[HSE06-D3(BJ)] hydroxylated α-cristobalite SiO2(101) (single silanols, 4.9 OH/nm²), band of the bend of OH bonded to Si (mixed with the Si-O stretch of OH bonded to Si; motion of the slab's own bonds; 4 modes per cell) at the reacting site after the step O-SiMe3* + SiCl4 → O-SiCl3* + SiMe3Cl (earlier: SiMe3(NMe2) binds at O-H and loses NMe2 as HNMe2), simulation cell of 1.6 nm² (remark: such values missed their lab check in r2SCAN+rVV10; the product may have lower forms): intensity-weighted band centre (harmonic) = 888 1/cm
[rev-vdW-DF2] clean (0001) surface of ruthenium, band of the symmetric C-H stretch of CH2 bonded to C and Zn (one mode per cell) at the reacting site after the step ZnEt2 → ZnEt* + Et*, simulation cell of 1.0 nm² (remark: such values missed their lab check in r2SCAN+rVV10; the product may have lower forms): wave number (harmonic) = 2934 1/cm
[r2SCAN+rVV10] a-InGaZnO4 (6.9 OH/nm²), band of the O-H stretch of weakly hydrogen-bonded OH bonded to Ga and In (one mode per cell) at the reacting site after the step O-Si(SiCl3)Cl2* + H2O → O-Si(SiCl3)Cl(OH)* + HCl (earlier: Si2Cl6 binds at O-H and loses Cl as HCl; SiCl3 = trichlorosilyl), simulation cell of 1.2 nm² (remark: such values missed their lab check in r2SCAN+rVV10; one small patch, and a learned potential made the glass; the product may have lower forms): wave number (harmonic) = 3716 1/cm, harmonic frequency with H replaced by D = 2704 1/cm
[rev-vdW-DF2] bare Ir(111), band of the rock of CH3 bonded to Ga (the 3rd highest in wavenumber of 3 such; one mode per cell) at the reacting site after the step GaMe3 → GaMe2* + Me*, 1.0 nm² cell (remark: such values missed their lab check in r2SCAN+rVV10; the product may have lower forms): wave number (harmonic) = 627 1/cm
[HSE06 at r2SCAN's lattice] hexagonal La2O3 (P-3m1), N on O's site, charge +4, at a 4-fold site of O, C1 but nearly Cs symmetry, local vibrational mode: the 3rd highest of 3, mostly of atoms other than the defect's N (remark: its lab check passed, but had no case like this): wave number within the harmonic approximation = 676 1/cm
[rev-vdW-DF2] Si(110) covered with hydrogen except at the reacting site, band of the Ge-Si stretch of SiH2 bonded to C and Ge (one mode per cell) at the reacting site after the step SiH3CH3(g) → SiH2CH3* + H* (at two bonded surface atoms (bare Ge and bare Ge)), simulation cell of 1.3 nm² (remark: the product may have lower forms; less sure, as it couples to atoms that were held): wave number (harmonic) = 323 1/cm
[HSE06 at r2SCAN's lattice] B1 magnesium monoxide, B-F pair (B_Mg–F_O), charge 0, Cs symmetry, local vibrational mode: the 2nd highest of 2, an asymmetric O-B-O stretch (remark: its lab check passed, but had no case like this): wave number within the harmonic approximation = 891 1/cm
[rev-vdW-DF2] bare Rh(111), band of the in-plane vibration of H bonded to three Rh (the lower in wavenumber of 2 such; one mode per cell) at the reacting site before the step Et* + H* → C2H6 (earlier: C2H6 dissociates at a bond to H), 1.0 nm² cell (remark: such values missed their lab check in r2SCAN+rVV10): wave number (harmonic) = 710 1/cm
[r²SCAN] diamond-cubic Ge (Fd-3m), Si on Ge's site next to interstitial F, at the measured lattice, charge -1, C3v symmetry, local vibrational mode: the highest of 2, mainly a stretch of Si-F (remark: the cell may be too small; may depend on the cell's size and k-points): wave number within the harmonic approximation = 454 1/cm, harmonic frequency with the defect's ²⁸Si replaced by ³⁰Si = 448 1/cm
[r2SCAN+rVV10] hydroxylated alpha-Al2O3 (0001) carrying 15.3 × 10¹⁴ bridging OH/cm², band of the bend of OH bonded to two Al (the 3rd highest in wavenumber of 4 such; 2 modes per cell) at the reacting site before the step Ru(chd)(CO)3 → Ru(chd)(CO)2* + CO (chd = 1,3-cyclohexadiene), simulation cell of 1.4 nm² (remark: such values missed their lab check in r2SCAN+rVV10; less sure, as it couples to atoms that were held): intensity-weighted band centre (harmonic) = 809 1/cm, harmonic frequency with H replaced by D = 639 1/cm
[PBEsol at r2SCAN's lattice] C (Fd-3m), Ge on C's site next to interstitial C, charge -1, Cs symmetry, local vibrational mode: the highest of 5 found about its light atoms, mainly a stretch of C-C (remark: the defect has a further local mode, which wasn't calculated): wave number within the harmonic approximation = 1822 1/cm
[rev-vdW-DF2] bare monoclinic HfO2(-111), band of the antisymmetric Hf-O stretch of O bonded to four Hf (mixed with the antisymmetric Hf-O stretch of O bonded to three Hf; one mode per cell) at the reacting site after the step HfCl4 → HfCl3* + Cl*, 1.3 nm² cell (remark: such values missed their lab check in r2SCAN+rVV10; the product may have lower forms; less sure, as it couples to atoms that were held): wave number (harmonic) = 447 1/cm
[r²SCAN] monoclinic zirconium(IV) oxide (P21/c), Hf-Si pair (Hf_Zr–Si_Zr), charge -1, C1 symmetry, local vibrational mode: the highest of 2, mainly a stretch of O-Si (remark: its lab check passed, but had no case like this): wave number within the harmonic approximation = 869 1/cm, harmonic frequency with the defect's ²⁸Si replaced by ³⁰Si = 864 1/cm, harmonic vibrational frequency with ¹⁸O substituted for ¹⁶O at an O site 1.66 Å from the defect Si atom = 837 1/cm
[PBEsol at r2SCAN's lattice] zinc-blende Si0.5Ge0.5, C-vacancy pair (C_Si–V_Si), an ordered alloy, charge -1, Cs symmetry, local vibrational mode: the 2nd highest of 3 (remark: the ground state's spin is unsure; the cell may be too small): harmonic wavenumber for a supercell of 64 lattice sites with single-k-point sampling = 518 1/cm
[rev-vdW-DF2] clean (110) surface of molybdenum, band of the antisymmetric C-H stretch of CH3 bonded to In and Mo (one mode per cell) at the reacting site after the step InMe3 → InMe2* + Me*, simulation cell of 1.1 nm² (remark: such values missed their lab check in r2SCAN+rVV10; the product may have lower forms): wave number (harmonic) = 3018 1/cm
[r2SCAN+rVV10] amorphous Si3N4 with 4.3 NH2/nm² and 4.3 NH/nm², gain peak (mostly the N-H stretch of weakly hydrogen-bonded NH bonded to two Si) in the infrared difference spectrum (after less before, reacting groups only, field normal to the surface, 20 cm-1 line width) of the step N-H* + Hf(NMe2)4 → N-Hf(NMe2)3* + HNMe2, simulation cell of 1.2 nm² (remark: such values missed their lab check in r2SCAN+rVV10; one small patch, and a learned potential made the glass; the product may have lower forms): wave number (harmonic) = 3591 1/cm
[r2SCAN+rVV10] bare Al(111), band of the torsion of CH3 bonded to N (one mode per cell) at the reacting site after the step SiMe3* → SiMe2* + Me* (earlier: SiMe3(NMe2) dissociates at its bond to NMe2), 1.1 nm² cell (remark: such values missed their lab check in r2SCAN+rVV10; the product may have lower forms): wave number (harmonic) = 310 1/cm